DFT results

| compound | symmetry | system | theory | remark | result |
|---|---|---|---|---|---|
| gaseous ZrI | - | name: zirconium monoiodide | r2SCAN-D4//ωB97X-D3(BJ) | not checked against measurements; a ground state's spin is unsure; probably a little low, as the bonds to iodine come out too short | vertical electron affinity 0.91 eV |
| 4H-silicon carbide | - | Al at the C position, 4H polytype, C(h) site, q = -1, no phonon-carrier scattering, defect concentration 1×10²⁰ cm⁻³, directionally averaged | PBEsol (partly with r2SCAN force constants) + T-matrix and Boltzmann transport | the same calculation in r2SCAN missed its lab check on dopants that give free carriers; the defect's scattering is probably a little low; from a small supercell, whose images affect the defect strongly | lattice thermal conductivity at 300 K (with only the defect's force-constant change) 202 W/(m K) |
| first transition state in the aqueous cleavage of the Si-O bond of Si(OH)3-OCH3 (a cluster model of deposited SiO2) by water | - | 3 further explicit waters, in pure water, associative path; at this point: Si-O forms | B3LYP-D4/C-PCM | - | Si-O distance (bond to the leaving group) 1.677 Å; magnitude of the imaginary frequency 135 cm-1; Si-O distance (forming bond) 2.219 Å; angle between the forming bond and the bond to the leaving group 175 degrees |
| tetragonal (P42/nmc) ZrO2 with uncompensated O vacancies on 3.12% of the O sites | - | Zr32O62 supercell, cell shape and volume relaxed to zero stress | r2SCAN+rVV10 | this method missed its lab check | mean static permittivity (at fixed strain) 47.7; lowest principal static permittivity (at fixed strain) 18.6; middle principal static permittivity (at fixed strain) 60.8; highest principal static permittivity (at fixed strain) 63.7 |
| AlN | P63mc | ordered alloy with Si on 1 of 8 Al sites, wurtzite structure, neutral Al7SiN8 cell of symmetry P3m1, in tension along [0001], other stresses relaxed | RPBE | not checked against measurements; earlier instabilities weren't tested | ideal tensile strength (first peak of the true stress) 26.2 GPa; engineering tensile strain at the peak stress 12.5 %; change in the ideal tensile strength from the pure host's -26.4 % |
| 3C-SiC (F-43m) with As on 6.25% of the Si sites (3.0×10²¹ cm⁻³) | - | periodic array of neutral dopants, at the undoped r2SCAN lattice, no spin-orbit coupling | HSE06 on r2SCAN geometries | this method missed its lab check | optical effective mass (undoped host with as many electrons in rigid bands) 0.402 m_e; unscreened plasma energy (undoped host with as many electrons in rigid bands) 3.22 eV |
| reconstructed hydroxylated hexagonal La2O3(0001) (OH-terminated) with 2.5 OH/nm² replaced by Br | - | reaction OH(surface) + HBr(g) → Br(surface) + H2O(g), surface unit cell of 1.20 nm² | r2SCAN+rVV10 | not checked against measurements; a rebuilt layer, which a real surface needn't reach | mean reaction energy (from zero up to this coverage) -1.26 eV; mean reaction energy (from 0.8 per nm² up to this coverage) -1.05 eV |
| ZnEt2 adsorbed on bare GaN(10-10) | - | coverage 0.55 per nm², intact | ωB97M-V//r2SCAN+rVV10 | not checked against measurements; at best metastable, as a reacted form is lower in r2SCAN+rVV10 | adsorption energy (negative if bound) -1.62 eV |
| aqueous reaction with reactants H2O2 and Si(OH)(SiH3)3 and products H2O and Si(OH)(SiH3)2(OSiH3) | - | purely implicit solvation in pure water, undissociated molecules at 1 M | ωB97M-V/C-PCM//B3LYP-D4 | checked against only a few measurements | Gibbs energy of reaction at 25 °C -519.5 kJ/mol |
| clean Ru(0001) | - | Si atom (bonded to 3 Ru of the surface) of the adsorbed product of the step SiH2Cl* → SiH2* + Cl* (earlier: SiH2Cl2 dissociates at its bond to Cl), at a coverage of 0.99/nm² | RPBE ΔSCF on r2SCAN+rVV10 geometries | not checked against measurements; two H had left the Si atom beforehand, which the equation doesn't show; the product may have lower forms | core-level Si 2p3/2 binding-energy shift (relative to Si bonded to 2 H and 2 Cl in gaseous SiH2Cl2, after adding the adsorbate-free surface's work function) -5.35 eV |
| Si(100)-(2×1), with one Cl on each dimer atom | - | one impact of a neutral 50 eV Ar atom, incident at 75° from the normal, on a line that passes 1.52 Å from Cl 1.9 Å above the top and 0.90 Å from Cl 1.9 Å above the top, slab at 0 K, at the moment of the greatest force on the projectile | RPBE on r2SCAN geometries | not checked against measurements; one trajectory, not a mean | potential energy (relative to the slab at rest and the projectile far away) 6.19 eV |
| non-crystalline Zn2SiO4 | - | reaction Si-O + HF → Si-F + H-O of one molecule with one Si-O bond, local environment of one typical 1.63 Å bond: 4 O around the attacked Si, 1 Si and 2 Zn around the leaving O, whose remaining bonds make 122° and 129° with that bond | rev-vdW-DF2 on r2SCAN+rVV10 geometries | barely checked against measurements; a learned potential made the glass; other bonds change too; probably about 0.2 eV too low, to judge by coupled cluster on molecules; the search is unsure in glasses with a metal; the molecule is no longer intact at the start; a higher saddle may lie on the way | activation barrier (from the molecule's lowest state beside the bond) 0.08 eV |